Simulation summary

monoclinic HfO2(-111) fluorinated to 18.3 F atoms/nm², C atom (bonded to 4 C) of intact adsorbed dicobalt hexacarbonyl tert-butylacetylene, adsorbed at a surface density of 0.76 × 10¹⁴ per cm² by HSE06 ΔSCF on r2SCAN+rVV10 geometries (remark: its lab check passed, but had no case like this; the surface is metastable, as it has a lower form; a bond of the surface opens; less sure, as electrons probably drifted into a level that the hole pulls down) → C 1s binding energy (referenced to the vacuum level of the adsorbate-free surface, calibrated to one measured line) 291.32 eV
bare amorphous Al2O3 substrate, C atom (in C2H5O; bonded to 2 H, O and C) of reacted EtOH (split into C2H5O (on Al) and H (on O)), adsorbed at a surface density of 0.90 × 10¹⁴ per cm² by PBEsol ΔSCF on r2SCAN+rVV10 geometries (remark: one small patch, and a learned potential made the glass; other products may be lower) → C 1s binding energy (referenced to the vacuum level of the adsorbate-free surface, calibrated to one measured line) 291.77 eV